DFT results

DFT-r2SCAN gives the S_i defect in HfZr5C6 (C2/m) a change in total magnetic moment of the cell on adding one S atom of 0.00 μ_B.

DFT-r2SCAN predicts that the S_i defect in Pb2ZrTiO6 (lead zirconate titanate 50/50) (P4mm) has a change in total magnetic moment of the cell on adding one S atom of 0.00 μ_B.

DFT-r2SCAN gives the S_i defect in Hf5CN4 (R-3m) a change in total magnetic moment of the cell on adding one S atom of 0.00 μ_B.

DFT-r2SCAN gives the S_i defect in Zr4SiC3 (P6_3/mmc) a change in total magnetic moment of the cell on adding one S atom of 0.00 μ_B.

DFT-r2SCAN predicts that the S_i defect in Zr3GeN2 (P6_3/mmc) has a change in total magnetic moment of the cell on adding one S atom of 0.00 μ_B.

DFT-r2SCAN gives interstitial S in FeCo2B (Pnma) a change in total magnetic moment of the cell on adding one S atom of -2.57 μ_B.

DFT-r2SCAN predicts that the S_i defect in HfTiN2 (R-3m) has a change in total magnetic moment of the cell on adding one S atom of 0.00 μ_B.